{"formula": "Al2BaB2O7", "sg": "R32", "case": "-3% biaxial strain in the (0001) plane", "xc": "revPBE+D3", "remark": "doubtful", "harmonic average of the effective mass of holes over crystal directions [m₀]": 6.223}
{"formula": "HgO", "sg": "P3221", "case": "-0.75% uniaxial strain along [1-100]", "xc": "PBE+D3(BJ)", "lowest optical phonon frequency at Γ (imaginary shown as negative) [1/cm]": 37.46, "orientationally averaged electronic relative permittivity εr,∞": 6.220, "isotropically averaged refractive index n(λ → ∞)": 2.494, "experiment": "unstrained HgO (montroydite, Pnma): refractive index = 2.5 (at 589 nm)"}
{"formula": "MgBaS2", "sg": "R-3m", "xc": "PBE", "calculated electronic band gap [eV]": 2.0}
{"formula": "Ga4TeSe3", "sg": "P-3m1", "case": "P-3m1 order with 0% unlike pairs", "xc": "HSE06", "calculated electronic band gap [eV]": 1.5}